Relaxed structures from a DFT study of these cases:
- a 2-atom Sn cluster on monolayer MoSe2
- a single Sn adatom on monolayer MoSe2
- a 3-atom Sn cluster on monolayer MoSe2
- a 4-atom Sn cluster on monolayer MoSe2
- a 5-atom Sn cluster on monolayer MoSe2
- a 6-atom Sn cluster on monolayer MoSe2

They can include metastable forms and reference structures, such as a clean host or a free molecule. Learned potentials proposed many of the starting structures, and made any amorphous part.

A slab (Mo16Se32Sn5), relaxed in PBEsol:
53
Lattice="13.0708 0 0 6.5354 11.3196 0 0 0 21.5617" pbc="T T F"
Se 1.636 0.938 1.949
Se 4.913 0.946 1.949
Se 11.433 0.94 1.948
Se 13.069 3.78 1.917
Se 11.428 6.612 1.94
Se 14.713 6.612 1.941
Se 9.802 9.428 1.949
Se 8.158 0.946 1.951
Se 3.273 3.773 1.969
Se 6.536 3.77 1.972
Se 9.8 3.772 1.972
Se 4.907 6.601 1.963
Se 8.165 6.601 1.964
Se 6.535 9.422 1.951
Se 13.07 9.438 1.955
Se 16.339 9.429 1.95
Mo 6.535 0.003 3.623
Mo 4.906 2.813 3.632
Mo 8.165 2.813 3.633
Mo 11.459 2.833 3.609
Mo 14.684 2.836 3.604
Mo 6.535 5.657 3.635
Mo 9.808 5.674 3.62
Mo 13.07 5.667 3.586
Mo 16.334 5.673 3.62
Mo 4.902 8.492 3.623
Mo 8.168 8.493 3.623
Mo 11.437 8.491 3.614
Mo 14.704 8.492 3.614
Mo 6.533 11.303 3.608
Mo 9.822 11.317 3.606
Mo 16.321 11.318 3.607
Se 1.64 0.942 5.248
Se 13.073 3.793 5.244
Se 4.901 0.932 5.302
Se 8.169 0.931 5.301
Se 11.431 0.941 5.255
Se 3.253 3.769 5.286
Se 6.535 3.766 5.299
Se 9.818 3.772 5.288
Se 4.897 6.608 5.292
Se 8.174 6.608 5.292
Se 11.447 6.607 5.285
Se 14.695 6.608 5.283
Se 6.536 9.431 5.296
Se 9.809 9.437 5.285
Se 13.07 9.43 5.28
Se 16.333 9.436 5.285
Sn 1.517 0.808 8.11
Sn 2.891 3.467 8.12
Sn 10.269 3.574 8.119
Sn 11.543 0.87 8.165
Sn 13.112 3.445 8.429

A slab (Mo16Se32Sn5), relaxed in rev-vdW-DF2:
53
Lattice="13.2148 0 0 6.6074 11.4444 0 0 0 21.7994" pbc="T T F"
Se 13.214 3.824 1.948
Se 1.656 0.947 1.979
Se 11.558 0.948 1.978
Se 4.966 0.956 1.98
Se 8.249 0.956 1.982
Se 3.31 3.816 1.998
Se 6.608 3.812 2.001
Se 9.906 3.815 2
Se 4.961 6.675 1.993
Se 8.254 6.675 1.994
Se 11.556 6.686 1.971
Se 14.874 6.685 1.972
Se 6.607 9.527 1.982
Se 9.911 9.533 1.982
Se 13.215 9.541 1.987
Se 16.518 9.534 1.982
Mo 11.584 2.864 3.646
Mo 14.847 2.867 3.643
Mo 13.214 5.729 3.628
Mo 6.605 11.429 3.648
Mo 9.931 11.441 3.648
Mo 16.501 11.442 3.649
Mo 6.607 0.002 3.663
Mo 4.961 2.844 3.671
Mo 8.253 2.844 3.671
Mo 6.607 5.72 3.674
Mo 9.916 5.738 3.659
Mo 16.515 5.737 3.659
Mo 4.957 8.586 3.663
Mo 8.258 8.586 3.663
Mo 11.563 8.584 3.656
Mo 14.866 8.585 3.656
Se 1.657 0.954 5.298
Se 11.558 0.953 5.304
Se 3.29 3.811 5.33
Se 6.607 3.808 5.349
Se 9.926 3.813 5.331
Se 13.216 3.832 5.291
Se 4.951 6.681 5.342
Se 8.264 6.68 5.342
Se 11.572 6.68 5.336
Se 14.858 6.68 5.334
Se 6.608 9.535 5.343
Se 9.916 9.539 5.336
Se 13.214 9.534 5.331
Se 16.514 9.539 5.336
Se 4.956 0.943 5.351
Se 8.258 0.943 5.351
Sn 1.542 0.809 8.229
Sn 2.931 3.507 8.229
Sn 10.376 3.609 8.221
Sn 11.67 0.87 8.285
Sn 13.258 3.483 8.564

A slab (Mo16Se32Sn5), relaxed in PBEsol:
53
Lattice="13.0708 0 0 6.5354 11.3196 0 0 0 21.5617" pbc="T T F"
Se 13.071 9.433 1.95
Se 1.638 0.944 1.96
Se 4.9 0.945 1.953
Se 8.17 0.945 1.953
Se 11.433 0.946 1.951
Se 3.267 3.771 1.953
Se 6.534 3.775 1.958
Se 9.804 3.775 1.958
Se 13.07 3.772 1.953
Se 4.902 6.602 1.953
Se 8.169 6.605 1.957
Se 11.437 6.6 1.952
Se 14.704 6.6 1.95
Se 6.533 9.43 1.952
Se 9.804 9.436 1.953
Se 16.341 9.434 1.952
Mo 6.536 0 3.614
Mo 9.802 0 3.616
Mo 4.899 2.829 3.619
Mo 8.169 2.83 3.618
Mo 11.439 2.828 3.619
Mo 14.703 2.838 3.618
Mo 3.266 5.659 3.615
Mo 6.534 5.662 3.62
Mo 9.805 5.663 3.62
Mo 13.072 5.66 3.615
Mo 4.9 8.486 3.616
Mo 8.17 8.494 3.617
Mo 11.44 8.486 3.612
Mo 14.705 8.489 3.611
Mo 9.812 11.317 3.619
Mo 19.597 11.317 3.611
Se 1.629 0.941 5.268
Se 4.91 0.943 5.286
Se 8.168 0.942 5.28
Se 11.434 0.94 5.285
Se 3.265 3.775 5.286
Se 6.535 3.774 5.282
Se 9.803 3.774 5.282
Se 13.072 3.775 5.286
Se 4.897 6.601 5.282
Se 8.169 6.609 5.286
Se 11.441 6.603 5.281
Se 14.705 6.606 5.278
Se 6.535 9.434 5.283
Se 9.806 9.429 5.282
Se 13.074 9.432 5.276
Se 16.334 9.432 5.278
Sn 1.521 1.932 8.108
Sn 8.22 9.528 8.197
Sn 12.915 0.021 9.324
Sn 3.36 0.173 9.322
Sn 1.6 0.173 11.519

A slab (Mo16Se32Sn5), relaxed in rev-vdW-DF2:
53
Lattice="13.2148 0 0 6.6074 11.4444 0 0 0 21.7994" pbc="T T F"
Se 1.651 0.954 1.986
Se 4.959 0.956 1.982
Se 8.259 0.955 1.986
Se 11.56 0.954 1.983
Se 3.305 3.815 1.983
Se 6.607 3.815 1.989
Se 9.911 3.814 1.989
Se 13.213 3.816 1.982
Se 4.955 6.674 1.984
Se 8.259 6.676 1.986
Se 11.563 6.675 1.983
Se 14.867 6.677 1.983
Se 6.605 9.536 1.981
Se 9.914 9.536 1.98
Se 13.216 9.537 1.984
Se 16.518 9.537 1.985
Mo 6.608 0 3.658
Mo 9.91 0 3.658
Mo 4.953 2.859 3.659
Mo 8.259 2.861 3.661
Mo 11.565 2.859 3.658
Mo 14.866 2.869 3.653
Mo 3.303 5.722 3.656
Mo 6.606 5.724 3.659
Mo 9.913 5.724 3.658
Mo 13.215 5.723 3.654
Mo 4.953 8.58 3.655
Mo 8.259 8.586 3.655
Mo 11.566 8.58 3.654
Mo 14.867 8.584 3.657
Mo 9.92 11.443 3.651
Mo 19.814 11.442 3.654
Se 1.652 0.952 5.313
Se 4.959 0.952 5.334
Se 8.259 0.953 5.333
Se 11.559 0.952 5.335
Se 3.302 3.816 5.333
Se 6.606 3.815 5.332
Se 9.913 3.816 5.332
Se 13.217 3.818 5.331
Se 4.953 6.674 5.332
Se 8.26 6.679 5.332
Se 11.566 6.675 5.332
Se 14.866 6.677 5.33
Se 6.606 9.536 5.328
Se 9.913 9.537 5.326
Se 13.216 9.537 5.331
Se 16.518 9.536 5.332
Sn 1.553 1.926 8.232
Sn 8.313 9.545 8.328
Sn 3.411 0.111 9.418
Sn 19.669 11.415 9.421
Sn 1.628 0.124 11.646

A slab (Mo16Se32Sn6), relaxed in r2SCAN+rVV10:
54
Lattice="13.2152 0 0 6.6076 11.4447 0 0 0 21.8" pbc="T T F"
Se 1.657 0.961 1.99
Se 4.959 0.959 1.992
Se 8.26 0.958 1.998
Se 11.559 0.958 1.991
Se 3.307 3.814 2.001
Se 6.609 3.817 2.005
Se 9.912 3.815 2.004
Se 13.216 3.816 1.998
Se 4.957 6.677 2.001
Se 8.256 6.683 2.015
Se 11.569 6.676 1.999
Se 14.866 6.678 1.998
Se 6.608 9.525 1.994
Se 9.908 9.535 2.009
Se 13.217 9.535 2
Se 16.52 9.533 2.001
Mo 3.309 0.009 3.647
Mo 6.604 11.434 3.633
Mo 13.216 11.442 3.647
Mo 4.958 2.861 3.66
Mo 8.259 2.864 3.663
Mo 11.565 2.862 3.658
Mo 14.863 2.867 3.657
Mo 6.595 5.719 3.665
Mo 9.921 5.72 3.656
Mo 13.218 5.72 3.656
Mo 16.517 5.727 3.652
Mo 4.957 8.581 3.661
Mo 8.247 8.592 3.672
Mo 11.569 8.576 3.658
Mo 14.867 8.58 3.658
Mo 16.518 11.443 3.65
Se 1.643 0.949 5.279
Se 8.261 0.949 5.312
Se 11.567 0.946 5.303
Se 4.961 0.958 5.313
Se 3.302 3.817 5.314
Se 6.606 3.812 5.326
Se 9.915 3.814 5.321
Se 13.214 3.814 5.322
Se 4.948 6.678 5.324
Se 8.253 6.675 5.312
Se 11.57 6.674 5.319
Se 14.87 6.674 5.315
Se 6.594 9.545 5.333
Se 9.921 9.531 5.321
Se 13.219 9.539 5.318
Se 16.517 9.542 5.314
Sn 1.229 1.301 8.126
Sn 10.133 8.524 8.083
Sn 7.471 7.348 8.279
Sn 3.916 2.403 8.366
Sn 7.644 10.011 9.173
Sn 10.269 11.204 9.233

A slab (Mo16Se32Sn6), relaxed in r2SCAN+rVV10:
54
Lattice="13.2152 0 0 6.6076 11.4447 0 0 0 21.8" pbc="T T F"
Se 1.649 0.956 1.993
Se 4.954 0.954 1.997
Se 8.262 0.96 2.014
Se 11.562 0.955 2.001
Se 3.305 3.814 2.002
Se 6.609 3.813 2.009
Se 9.912 3.807 1.995
Se 13.214 3.812 2.002
Se 4.954 6.679 1.995
Se 8.255 6.682 1.988
Se 11.566 6.675 1.991
Se 14.869 6.677 2
Se 6.604 9.539 1.998
Se 9.911 9.537 1.992
Se 13.217 9.537 2.001
Se 16.518 9.539 2.003
Mo 6.607 5.73 3.648
Mo 9.912 5.715 3.637
Mo 9.903 11.443 3.647
Mo 0.002 0.006 3.652
Mo 1.651 2.857 3.657
Mo 4.951 2.854 3.661
Mo 8.269 2.87 3.67
Mo 11.562 2.859 3.661
Mo 3.302 5.721 3.654
Mo 13.216 5.722 3.653
Mo 8.261 8.591 3.654
Mo 11.56 8.584 3.654
Mo 14.868 8.585 3.662
Mo 18.169 8.586 3.659
Mo 13.207 11.441 3.656
Mo 16.53 11.442 3.665
Se 4.943 0.945 5.314
Se 1.651 0.953 5.316
Se 8.268 0.956 5.312
Se 11.571 0.956 5.326
Se 3.299 3.814 5.321
Se 6.601 3.805 5.33
Se 9.923 3.821 5.334
Se 13.218 3.817 5.315
Se 4.957 6.683 5.314
Se 8.266 6.673 5.282
Se 11.56 6.673 5.306
Se 14.865 6.675 5.317
Se 6.61 9.54 5.315
Se 9.912 9.54 5.314
Se 13.21 9.533 5.319
Se 16.521 9.534 5.326
Sn 6.409 2.672 8.077
Sn 8.632 6.907 8.158
Sn 9.054 1.483 8.256
Sn 5.906 7.917 8.376
Sn 8.908 4.157 9.162
Sn 6.262 5.306 9.293

A slab (Mo16Se32Sn6), relaxed in r2SCAN+rVV10:
54
Lattice="13.2152 0 0 6.6076 11.4447 0 0 0 21.8" pbc="T T F"
Se 1.651 0.956 2
Se 4.958 0.955 2.003
Se 8.258 0.953 2.002
Se 11.563 0.955 2
Se 3.307 3.814 2.006
Se 6.606 3.816 1.998
Se 9.913 3.815 1.999
Se 13.217 3.814 2.005
Se 4.953 6.678 2
Se 8.26 6.677 1.997
Se 11.564 6.673 1.998
Se 14.87 6.674 2.002
Se 6.606 9.538 2
Se 9.909 9.537 1.994
Se 13.217 9.538 2.001
Se 16.52 9.538 2
Mo 11.556 8.581 3.65
Mo -0.001 0 3.657
Mo 6.606 0 3.661
Mo 9.913 -0.001 3.657
Mo 1.653 2.86 3.661
Mo 4.959 2.862 3.663
Mo 8.258 2.866 3.652
Mo 11.562 2.86 3.659
Mo 3.305 5.722 3.66
Mo 6.607 5.726 3.652
Mo 9.911 5.722 3.656
Mo 13.215 5.723 3.659
Mo 4.955 8.584 3.657
Mo 8.259 8.584 3.654
Mo 14.871 8.581 3.656
Mo 9.908 11.441 3.652
Se 1.652 0.951 5.315
Se 4.949 0.952 5.315
Se 8.263 0.961 5.307
Se 11.564 0.953 5.317
Se 3.306 3.815 5.321
Se 6.612 3.823 5.314
Se 9.91 3.816 5.316
Se 13.215 3.815 5.315
Se 4.959 6.678 5.315
Se 8.259 6.677 5.311
Se 11.561 6.677 5.313
Se 14.869 6.675 5.317
Se 6.609 9.537 5.313
Se 9.909 9.536 5.313
Se 13.211 9.525 5.301
Se 16.521 9.538 5.319
Sn 6.09 1.846 8.581
Sn 13.182 10.422 8.614
Sn 9.069 0.403 8.703
Sn 11.534 11.32 10.832
Sn 7.526 1.179 11.036
Sn 14.435 9.769 11.129

A slab (Mo16Se32Sn6), relaxed in r2SCAN+rVV10:
54
Lattice="13.2152 0 0 6.6076 11.4447 0 0 0 21.8" pbc="T T F"
Se 1.649 0.953 2.005
Se 4.952 0.955 2.001
Se 8.26 0.953 1.999
Se 11.564 0.953 2.004
Se 3.305 3.814 2.007
Se 6.604 3.818 1.999
Se 9.915 3.816 1.995
Se 13.217 3.814 2.003
Se 4.957 6.674 2.001
Se 8.257 6.678 1.996
Se 11.566 6.676 1.996
Se 14.869 6.675 2
Se 6.606 9.539 2
Se 9.909 9.538 1.998
Se 13.216 9.536 1.998
Se 16.521 9.537 1.998
Mo 8.262 2.868 3.65
Mo 9.912 5.725 3.65
Mo 6.603 -0.001 3.654
Mo 1.652 2.86 3.662
Mo 4.959 2.859 3.661
Mo 11.562 2.863 3.657
Mo 3.304 5.724 3.661
Mo 6.609 5.722 3.658
Mo 13.215 5.723 3.657
Mo 4.959 8.581 3.656
Mo 8.258 8.584 3.655
Mo 11.56 8.582 3.652
Mo 14.867 8.582 3.655
Mo 6.606 11.442 3.662
Mo 9.91 11.443 3.659
Mo 16.52 11.444 3.659
Se 1.652 0.952 5.319
Se 4.954 0.952 5.319
Se 8.256 0.961 5.298
Se 11.56 0.956 5.323
Se 3.307 3.815 5.317
Se 6.612 3.816 5.318
Se 9.911 3.821 5.31
Se 13.213 3.817 5.317
Se 4.959 6.675 5.317
Se 8.263 6.677 5.312
Se 11.561 6.676 5.311
Se 14.866 6.677 5.318
Se 6.609 9.534 5.317
Se 9.91 9.534 5.313
Se 13.212 9.534 5.311
Se 16.521 9.532 5.308
Sn 9.093 1.734 8.545
Sn 14.64 10.428 8.637
Sn 17.532 10.585 8.706
Sn 6.999 0.714 10.712
Sn 9.865 0.464 11.079
Sn 15.429 9.26 11.135

A slab (Mo16Se32Sn6), relaxed in r2SCAN+rVV10:
54
Lattice="13.2152 0 0 6.6076 11.4447 0 0 0 21.8" pbc="T T F"
Se 4.96 0.947 1.986
Se 1.648 0.958 2.009
Se 8.258 0.955 1.99
Se 11.564 0.952 1.997
Se 3.297 3.821 1.998
Se 6.609 3.818 1.992
Se 9.914 3.817 2.002
Se 13.224 3.817 2.013
Se 4.953 6.675 2.002
Se 8.262 6.677 2.002
Se 11.566 6.676 2.005
Se 14.87 6.672 2.003
Se 6.608 9.541 2.002
Se 9.915 9.531 1.992
Se 13.215 9.532 2
Se 16.515 9.531 1.997
Mo 4.948 2.864 3.637
Mo 9.917 11.436 3.642
Mo 16.511 11.44 3.646
Mo 13.206 0 3.663
Mo 1.662 2.867 3.672
Mo 8.258 2.858 3.654
Mo 11.559 2.858 3.655
Mo 6.606 5.722 3.653
Mo 9.914 5.722 3.662
Mo 13.218 5.733 3.667
Mo 16.517 5.722 3.663
Mo 8.258 8.586 3.653
Mo 11.563 8.582 3.66
Mo 14.866 8.576 3.658
Mo 18.168 8.584 3.656
Mo 13.222 11.442 3.651
Se 11.548 0.95 5.311
Se 1.643 0.953 5.328
Se 4.955 0.956 5.279
Se 8.262 0.953 5.312
Se 3.317 3.821 5.335
Se 6.602 3.813 5.305
Se 9.909 3.811 5.317
Se 13.223 3.821 5.317
Se 4.96 6.679 5.316
Se 8.257 6.678 5.315
Se 11.561 6.68 5.327
Se 14.873 6.677 5.327
Se 6.604 9.533 5.322
Se 9.918 9.539 5.311
Se 13.214 9.542 5.319
Se 16.517 9.538 5.311
Sn 13.759 1.419 8.066
Sn 5.327 1.046 8.164
Sn 14.169 4.273 8.345
Sn 11.387 9.632 8.382
Sn 3.127 2.692 9.186
Sn 9.303 11.288 9.202

A slab (Mo16Se32Sn6, net moment 2 μB), relaxed in r2SCAN+rVV10:
54
Lattice="13.2152 0 0 6.6076 11.4447 0 0 0 21.8" pbc="T T F"
Se 1.652 0.956 1.998
Se 4.958 0.954 2
Se 8.257 0.952 2.004
Se 11.561 0.955 2.004
Se 3.304 3.819 1.997
Se 6.607 3.817 1.999
Se 9.913 3.812 2.003
Se 13.212 3.814 2
Se 4.955 6.676 2
Se 8.257 6.673 1.997
Se 11.566 6.674 1.996
Se 14.871 6.674 1.997
Se 6.603 9.537 1.998
Se 9.912 9.539 1.997
Se 13.218 9.539 2
Se 16.521 9.537 2
Mo 8.254 8.581 3.65
Mo 3.302 0.003 3.655
Mo 6.607 -0.001 3.662
Mo 1.654 2.865 3.654
Mo 4.955 2.869 3.654
Mo 8.256 2.863 3.657
Mo 11.564 2.861 3.665
Mo 3.307 5.724 3.659
Mo 6.605 5.724 3.657
Mo 9.91 5.723 3.654
Mo 13.22 5.722 3.654
Mo 4.956 8.58 3.659
Mo 11.564 8.581 3.653
Mo 14.873 8.578 3.654
Mo 6.607 11.442 3.655
Mo 16.518 11.441 3.659
Se 1.648 0.958 5.31
Se 4.953 0.961 5.309
Se 8.262 0.957 5.317
Se 11.564 0.951 5.32
Se 3.304 3.817 5.32
Se 6.606 3.818 5.319
Se 9.909 3.817 5.319
Se 13.218 3.817 5.32
Se 4.956 6.676 5.318
Se 8.258 6.677 5.318
Se 11.564 6.671 5.309
Se 14.87 6.674 5.32
Se 6.608 9.535 5.318
Se 9.907 9.534 5.3
Se 13.219 9.53 5.308
Se 16.52 9.533 5.32
Sn 9.892 9.546 8.547
Sn 2.064 0.642 8.602
Sn 4.88 0.771 8.613
Sn 11.413 7.171 8.591
Sn 13.006 9.499 8.597
Sn 7.688 0.557 8.683

A slab (Mo16Se32Sn6, net moment 2 μB), relaxed in r2SCAN+rVV10:
54
Lattice="13.2152 0 0 6.6076 11.4447 0 0 0 21.8" pbc="T T F"
Se 1.652 0.954 1.994
Se 4.959 0.954 1.996
Se 8.259 0.952 2.005
Se 11.563 0.951 2.003
Se 3.305 3.817 1.995
Se 6.607 3.814 1.997
Se 9.909 3.814 1.999
Se 13.216 3.814 1.99
Se 4.955 6.677 2.005
Se 8.259 6.674 1.999
Se 11.564 6.679 2
Se 14.87 6.678 2.002
Se 6.606 9.538 2.002
Se 9.914 9.538 1.994
Se 13.217 9.539 2.005
Se 16.518 9.537 2.01
Mo 3.305 0.003 3.647
Mo 1.655 2.86 3.647
Mo 0.003 0.001 3.658
Mo 6.605 0.001 3.661
Mo 9.91 0.002 3.664
Mo 4.953 2.86 3.651
Mo 8.252 2.859 3.657
Mo 11.567 2.86 3.652
Mo 3.303 5.72 3.659
Mo 6.605 5.717 3.657
Mo 9.909 5.721 3.658
Mo 13.221 5.717 3.652
Mo 4.957 8.582 3.664
Mo 8.262 8.586 3.651
Mo 11.561 8.592 3.657
Mo 14.864 8.582 3.664
Se 1.655 0.956 5.315
Se 4.952 0.956 5.314
Se 8.256 0.954 5.323
Se 11.567 0.954 5.321
Se 3.304 3.811 5.314
Se 6.601 3.812 5.318
Se 9.912 3.807 5.305
Se 13.221 3.809 5.301
Se 4.955 6.673 5.321
Se 8.253 6.682 5.309
Se 11.57 6.678 5.298
Se 14.868 6.672 5.323
Se 6.612 9.539 5.32
Se 9.908 9.547 5.31
Se 13.213 9.541 5.325
Se 16.519 9.537 5.319
Sn 13.081 4.055 8.523
Sn 11.996 6.671 8.502
Sn 10.259 4.067 8.646
Sn 10.558 9.105 8.572
Sn 7.471 4.426 8.78
Sn 8.908 6.836 8.782

A slab (Mo16Se32Sn6, net moment 2 μB), relaxed in PBEsol:
54
Lattice="13.0708 0 0 6.5354 11.3196 0 0 0 21.5617" pbc="T T F"
Se 3.266 3.773 1.947
Se 6.537 3.774 1.948
Se 4.902 6.603 1.944
Se 8.17 6.603 1.949
Se 14.705 6.601 1.947
Se 6.535 9.434 1.949
Se 16.339 9.434 1.947
Se 1.638 0.94 1.959
Se 4.902 0.941 1.953
Se 8.165 0.941 1.961
Se 11.437 0.941 1.956
Se 9.801 3.775 1.956
Se 13.072 3.774 1.955
Se 11.436 6.608 1.958
Se 9.804 9.434 1.953
Se 13.069 9.434 1.952
Mo 3.27 -0.001 3.622
Mo 1.638 2.835 3.618
Mo 4.901 2.84 3.611
Mo 8.165 2.838 3.619
Mo 11.437 2.83 3.621
Mo 3.271 5.662 3.609
Mo 6.531 5.662 3.61
Mo 9.797 5.661 3.619
Mo 13.078 5.66 3.618
Mo 4.901 8.485 3.61
Mo 8.162 8.486 3.613
Mo 11.436 8.492 3.622
Mo 14.713 8.484 3.611
Mo 6.533 11.314 3.619
Mo 13.067 11.316 3.622
Mo 16.343 11.312 3.62
Se 1.629 0.947 5.283
Se 8.174 0.946 5.28
Se 11.438 0.944 5.286
Se 4.902 0.957 5.276
Se 3.272 3.784 5.284
Se 6.53 3.784 5.285
Se 9.803 3.773 5.286
Se 13.071 3.773 5.286
Se 4.901 6.603 5.276
Se 8.158 6.602 5.285
Se 11.437 6.598 5.282
Se 14.716 6.601 5.284
Se 6.528 9.424 5.284
Se 9.793 9.428 5.277
Se 13.082 9.425 5.277
Se 16.345 9.423 5.286
Sn 7.728 0.601 8.393
Sn 2.09 0.721 8.393
Sn 4.913 0.821 8.433
Sn 11.342 7.094 8.387
Sn 12.942 9.423 8.43
Sn 9.836 9.486 8.398

A slab (Mo16Se32Sn6, net moment 2 μB), relaxed in rev-vdW-DF2:
54
Lattice="13.2148 0 0 6.6074 11.4444 0 0 0 21.7994" pbc="T T F"
Se 1.653 0.954 1.986
Se 4.957 0.955 1.979
Se 8.257 0.95 1.987
Se 11.559 0.953 1.99
Se 3.303 3.818 1.982
Se 6.607 3.818 1.98
Se 9.913 3.812 1.985
Se 13.215 3.814 1.988
Se 4.954 6.677 1.977
Se 8.257 6.674 1.979
Se 11.566 6.677 1.984
Se 14.869 6.675 1.983
Se 6.604 9.537 1.982
Se 9.911 9.537 1.977
Se 13.217 9.537 1.98
Se 16.52 9.538 1.986
Mo 1.656 2.865 3.658
Mo 4.956 2.866 3.65
Mo 8.255 2.864 3.654
Mo 11.563 2.861 3.665
Mo 3.31 5.726 3.655
Mo 6.602 5.727 3.653
Mo 9.906 5.722 3.653
Mo 13.221 5.723 3.657
Mo 4.956 8.577 3.656
Mo 8.255 8.581 3.65
Mo 11.564 8.588 3.653
Mo 14.87 8.58 3.653
Mo 6.605 11.439 3.658
Mo 9.917 11.443 3.655
Mo 13.21 11.442 3.658
Mo 16.517 11.441 3.662
Se 1.652 0.954 5.323
Se 4.956 0.962 5.329
Se 8.257 0.957 5.332
Se 11.562 0.953 5.34
Se 3.309 3.82 5.334
Se 6.604 3.821 5.332
Se 9.908 3.815 5.336
Se 13.217 3.816 5.338
Se 4.957 6.675 5.336
Se 8.254 6.676 5.333
Se 11.562 6.673 5.321
Se 14.874 6.676 5.335
Se 6.606 9.53 5.336
Se 9.906 9.533 5.323
Se 13.22 9.532 5.329
Se 16.52 9.53 5.336
Sn 2.091 0.666 8.492
Sn 11.421 7.089 8.5
Sn 7.793 0.505 8.592
Sn 4.948 0.767 8.628
Sn 13.068 9.425 8.624
Sn 9.89 9.508 8.562

A slab (Mo16Se32Sn6), relaxed in PBEsol:
54
Lattice="13.0708 0 0 6.5354 11.3196 0 0 0 21.5617" pbc="T T F"
Se 4.898 6.604 1.949
Se 8.168 6.603 1.944
Se 11.439 6.604 1.947
Se 6.533 9.436 1.948
Se 9.804 9.434 1.944
Se 1.633 0.944 1.952
Se 4.911 0.941 1.963
Se 8.162 0.941 1.967
Se 11.435 0.943 1.954
Se 3.273 3.77 1.959
Se 6.535 3.772 1.953
Se 9.801 3.77 1.951
Se 13.073 3.771 1.955
Se 14.707 6.604 1.954
Se 13.071 9.441 1.959
Se 16.336 9.435 1.955
Mo -0.001 -0.001 3.615
Mo 9.806 -0.001 3.621
Mo 1.636 2.828 3.618
Mo 4.907 2.83 3.625
Mo 8.169 2.837 3.618
Mo 11.435 2.829 3.616
Mo 3.27 5.66 3.617
Mo 6.535 5.663 3.609
Mo 9.803 5.661 3.609
Mo 13.071 5.661 3.614
Mo 4.903 8.49 3.612
Mo 8.169 8.49 3.607
Mo 11.43 8.487 3.611
Mo 14.706 8.489 3.617
Mo 9.8 11.316 3.612
Mo 13.07 11.317 3.638
Se 1.632 0.941 5.279
Se 4.89 0.943 5.292
Se 11.438 0.943 5.287
Se 8.18 0.953 5.289
Se 3.269 3.774 5.285
Se 6.538 3.784 5.286
Se 9.806 3.781 5.281
Se 13.071 3.774 5.278
Se 4.905 6.605 5.278
Se 8.169 6.606 5.271
Se 11.433 6.6 5.275
Se 14.706 6.6 5.28
Se 6.539 9.429 5.275
Se 9.796 9.429 5.276
Se 13.062 9.415 5.278
Se 16.343 9.432 5.287
Sn 9.226 0.045 8.259
Sn 6.259 1.82 8.386
Sn 13.139 10.29 8.668
Sn 8.098 1.346 10.57
Sn 5.474 0.162 11.087
Sn 14.649 9.814 11.107

A slab (Mo16Se32Sn6), relaxed in rev-vdW-DF2:
54
Lattice="13.2148 0 0 6.6074 11.4444 0 0 0 21.7994" pbc="T T F"
Se 1.65 0.955 1.985
Se 4.958 0.955 1.988
Se 8.257 0.954 1.985
Se 11.564 0.955 1.985
Se 3.308 3.812 1.99
Se 6.604 3.815 1.982
Se 9.912 3.815 1.983
Se 13.216 3.813 1.989
Se 4.952 6.678 1.983
Se 8.261 6.676 1.981
Se 11.562 6.671 1.981
Se 14.869 6.674 1.985
Se 6.605 9.538 1.984
Se 9.907 9.537 1.977
Se 13.216 9.539 1.984
Se 16.52 9.537 1.983
Mo 11.556 8.58 3.648
Mo 0 0 3.657
Mo 6.607 0 3.662
Mo 9.913 0 3.656
Mo 1.654 2.86 3.661
Mo 4.96 2.862 3.665
Mo 8.258 2.866 3.653
Mo 11.562 2.861 3.659
Mo 3.306 5.722 3.66
Mo 6.607 5.726 3.651
Mo 9.911 5.722 3.657
Mo 13.215 5.723 3.658
Mo 4.956 8.584 3.657
Mo 8.258 8.584 3.654
Mo 14.872 8.581 3.654
Mo 9.908 11.441 3.652
Se 4.949 0.949 5.333
Se 1.653 0.951 5.332
Se 8.264 0.961 5.324
Se 11.564 0.953 5.333
Se 3.305 3.815 5.337
Se 6.613 3.825 5.332
Se 9.91 3.816 5.332
Se 13.215 3.815 5.331
Se 4.958 6.677 5.33
Se 8.257 6.677 5.327
Se 11.562 6.677 5.329
Se 14.868 6.675 5.332
Se 6.608 9.536 5.33
Se 9.909 9.534 5.329
Se 13.21 9.523 5.315
Se 16.52 9.538 5.335
Sn 6.085 1.878 8.567
Sn 13.15 10.418 8.624
Sn 9.08 0.392 8.667
Sn 11.531 11.348 10.882
Sn 7.556 1.202 11.03
Sn 14.451 9.759 11.152
